Relaxed structures from a DFT study of P on Te's site next to interstitial H in ZnTe (F-43m)

They can include metastable forms, forms that only their symmetry keeps from distorting, and reference structures, such as a clean host or a free molecule. Many lattices were held, and may come from another functional. Learned potentials proposed many of the starting structures, and made any amorphous part.

A supercell with the defect (1 H, 1 P, 31 Te and 32 Zn atoms), relaxed in r2SCAN:
65
Lattice="0 0 12.2279 0 12.2279 0 -12.2279 0 0" pbc="T T T"
Zn -6.105 0.013 0.004
Zn -9.161 3.04 0.042
Zn -3.082 9.184 0.042
Zn -2.959 3.157 0.16
H -0.88 5.226 0.887
Te -4.579 1.533 1.534
Te -7.622 4.581 1.533
Te -7.627 10.709 1.543
Te -1.529 10.714 1.53
Te -10.738 1.558 1.551
Te -4.549 7.599 1.557
Te -10.662 7.672 1.565
P -1.708 4.401 1.713
Zn -0.158 3.155 2.959
Zn -2.959 5.953 2.956
Zn -9.196 0.017 3.051
Zn -3.075 0.006 3.069
Zn -6.112 3.043 3.071
Zn -9.161 6.072 3.074
Zn -6.101 9.149 3.053
Zn -0.043 9.184 3.072
Te -7.653 1.52 4.594
Te -1.535 1.532 4.581
Te -10.738 4.563 4.555
Te -4.579 4.58 4.581
Te -7.645 7.633 4.587
Te -1.547 7.601 4.552
Te -10.705 10.694 4.586
Te -4.59 10.686 4.593
Zn -0.007 0.014 6.1
Zn -3.075 3.045 6.108
Zn -9.196 3.063 6.097
Zn -12.226 6.122 6.089
Zn -6.105 6.11 6.101
Zn -3.054 9.149 6.095
Zn -9.175 9.172 6.11
Zn -6.121 12.226 6.116
Te -10.705 1.528 7.648
Te -7.627 4.571 7.633
Te -1.529 4.584 7.628
Te -10.7 7.637 7.642
Te -4.582 7.634 7.646
Te -7.644 10.694 7.648
Te -1.541 10.712 7.63
Te -4.59 1.52 7.656
Zn -9.14 6.118 9.138
Zn -0.001 9.205 9.137
Zn -9.175 0.004 9.17
Zn -3.054 0.019 9.192
Zn -0.043 3.042 9.158
Zn -6.101 3.061 9.192
Zn -3.082 6.072 9.158
Zn -6.113 9.172 9.17
Te -7.645 1.527 10.709
Te -1.547 1.562 10.74
Te -10.662 4.549 10.67
Te -4.55 4.557 10.743
Te -7.633 7.637 10.705
Te -1.569 7.676 10.665
Te -10.7 10.7 10.704
Te -4.582 10.695 10.707
Zn -11.925 6.424 11.918
Zn -12.226 0.025 12.22
Zn -6.088 6.119 12.223
Zn -9.14 9.204 12.224

A supercell with the defect (1 H, 1 P, 31 Te and 32 Zn atoms), relaxed in HSE06:
65
Lattice="0 0 12.2279 0 12.2279 0 -12.2279 0 0" pbc="T T T"
Zn -6.105 0.012 0.003
Zn -9.158 3.04 0.044
Zn -3.081 9.187 0.044
Zn -2.962 3.152 0.156
H -0.884 5.221 0.893
Te -4.581 1.531 1.533
Te -7.619 4.582 1.532
Te -7.626 10.711 1.544
Te -1.529 10.718 1.53
Te -10.737 1.559 1.552
Te -4.55 7.601 1.557
Te -10.659 7.675 1.566
P -1.711 4.399 1.715
Zn -0.154 3.15 2.964
Zn -2.962 5.958 2.962
Zn -9.196 0.016 3.051
Zn -3.077 0.005 3.072
Zn -6.111 3.04 3.074
Zn -9.158 6.07 3.074
Zn -6.101 9.148 3.052
Zn -0.044 9.186 3.072
Te -7.654 1.519 4.595
Te -1.535 1.531 4.583
Te -10.737 4.562 4.555
Te -4.581 4.58 4.583
Te -7.646 7.634 4.587
Te -1.548 7.603 4.552
Te -10.706 10.694 4.586
Te -4.592 10.685 4.594
Zn -0.006 0.013 6.101
Zn -3.077 3.042 6.109
Zn -9.196 3.063 6.098
Zn -12.224 6.122 6.088
Zn -6.105 6.111 6.102
Zn -3.053 9.149 6.096
Zn -9.175 9.171 6.111
Zn -6.12 12.225 6.117
Te -10.706 1.528 7.647
Te -7.626 4.57 7.631
Te -1.529 4.584 7.624
Te -10.701 7.638 7.642
Te -4.583 7.635 7.646
Te -7.646 10.694 7.648
Te -1.543 10.714 7.628
Te -4.592 1.52 7.657
Zn -9.137 6.115 9.137
Zn -0.003 9.206 9.135
Zn -9.175 0.003 9.17
Zn -3.053 0.018 9.193
Zn -0.044 3.042 9.156
Zn -6.101 3.062 9.194
Zn -3.081 6.07 9.155
Zn -6.113 9.171 9.17
Te -7.646 1.527 10.708
Te -1.548 1.562 10.738
Te -10.659 4.548 10.667
Te -4.55 4.557 10.741
Te -7.635 7.637 10.705
Te -1.571 7.68 10.662
Te -10.701 10.7 10.704
Te -4.583 10.695 10.706
Zn -11.913 6.436 11.905
Zn -12.224 0.026 12.22
Zn -6.087 6.12 12.222
Zn -9.138 9.205 12.226

A supercell with the defect (1 H, 1 P, 31 Te and 32 Zn atoms), relaxed in PBEsol:
65
Lattice="0 0 12.2279 0 12.2279 0 -12.2279 0 0" pbc="T T T"
Zn -6.107 0.011 0.004
Zn -9.159 3.042 0.042
Zn -3.082 9.187 0.042
Zn -2.962 3.152 0.164
H -0.876 5.225 0.889
Te -4.582 1.53 1.535
Te -7.619 4.581 1.533
Te -7.627 10.708 1.543
Te -1.529 10.718 1.53
Te -10.737 1.559 1.551
Te -4.546 7.597 1.559
Te -10.657 7.676 1.564
P -1.716 4.387 1.726
Zn -9.196 0.016 3.048
Zn -0.156 3.148 2.966
Zn -2.962 5.95 2.962
Zn -3.078 0.004 3.071
Zn -6.114 3.039 3.074
Zn -9.159 6.072 3.072
Zn -6.101 9.147 3.05
Zn -0.042 9.186 3.07
Te -1.547 7.601 4.549
Te -7.655 1.519 4.595
Te -1.538 1.53 4.584
Te -10.737 4.563 4.554
Te -4.582 4.579 4.583
Te -7.645 7.633 4.587
Te -10.706 10.696 4.585
Te -4.592 10.684 4.594
Zn -0.009 0.013 6.101
Zn -3.078 3.043 6.11
Zn -9.196 3.065 6.098
Zn -12.225 6.123 6.087
Zn -6.107 6.109 6.102
Zn -3.053 9.149 6.093
Zn -9.175 9.174 6.108
Zn -6.121 12.226 6.116
Te -10.706 1.529 7.646
Te -7.627 4.571 7.634
Te -1.529 4.584 7.624
Te -10.699 7.639 7.639
Te -4.583 7.635 7.645
Te -7.645 10.694 7.648
Te -1.542 10.712 7.63
Te -4.592 1.52 7.657
Zn -9.139 6.122 9.138
Zn -12.226 9.206 9.136
Zn -9.175 0.006 9.168
Zn -3.053 0.021 9.193
Zn -0.042 3.044 9.156
Zn -6.101 3.063 9.194
Zn -3.082 6.072 9.155
Zn -6.112 9.173 9.168
Te -7.645 1.527 10.709
Te -1.547 1.565 10.741
Te -10.657 4.55 10.666
Te -4.546 4.555 10.745
Te -7.63 7.637 10.705
Te -1.571 7.683 10.659
Te -10.699 10.702 10.703
Te -4.583 10.697 10.707
Zn -11.924 6.429 11.913
Zn -12.225 0.027 12.219
Zn -6.085 6.119 12.223
Zn -9.139 9.204 12.22

A supercell with the defect (1 H, 1 P, 31 Te and 32 Zn atoms), relaxed in RPBE:
65
Lattice="0 0 12.2279 0 12.2279 0 -12.2279 0 0" pbc="T T T"
Zn -6.103 0.015 0.001
Zn -9.157 3.039 0.049
Zn -9.143 9.2 0.005
Zn -3.086 9.189 0.05
Zn -2.951 3.163 0.156
H -0.867 5.237 0.877
Te -4.575 1.537 1.528
Te -7.614 4.581 1.532
Te -7.624 10.711 1.544
Te -1.527 10.721 1.529
Te -10.737 1.558 1.556
Te -4.549 7.598 1.563
Te -10.661 7.671 1.577
P -1.698 4.408 1.707
Zn -0.15 3.159 2.955
Zn -2.951 5.958 2.952
Zn -9.195 0.013 3.051
Zn -3.078 0.008 3.071
Zn -6.108 3.039 3.075
Zn -9.157 6.065 3.075
Zn -6.104 9.148 3.054
Zn -0.049 9.187 3.073
Te -7.653 1.519 4.595
Te -1.53 1.537 4.577
Te -10.737 4.558 4.556
Te -4.575 4.586 4.577
Te -7.649 7.634 4.589
Te -1.552 7.601 4.552
Te -10.706 10.692 4.587
Te -4.591 10.686 4.594
Zn -0.006 0.017 6.097
Zn -3.078 3.043 6.106
Zn -9.195 3.063 6.101
Zn -12.221 6.127 6.087
Zn -6.103 6.113 6.099
Zn -3.055 9.15 6.097
Zn -9.179 9.17 6.114
Zn -6.121 12.225 6.116
Te -10.706 1.527 7.649
Te -7.624 4.57 7.631
Te -1.527 4.585 7.62
Te -10.703 7.636 7.648
Te -4.585 7.636 7.648
Te -7.646 10.693 7.648
Te -1.543 10.715 7.626
Te -4.591 1.52 7.656
Zn -9.143 6.109 9.141
Zn -0.012 9.202 9.14
Zn -9.179 -0.001 9.171
Zn -3.055 0.017 9.192
Zn -0.049 3.041 9.155
Zn -6.104 3.06 9.194
Zn -3.086 6.064 9.153
Zn -6.119 9.17 9.172
Te -7.649 1.525 10.708
Te -1.552 1.562 10.741
Te -10.661 4.537 10.671
Te -4.549 4.55 10.744
Te -7.639 7.634 10.708
Te -1.585 7.678 10.664
Te -10.703 10.694 10.706
Te -4.585 10.694 10.706
Zn -11.919 6.434 11.908
Zn -12.221 0.027 12.215
Zn -6.085 6.123 12.219
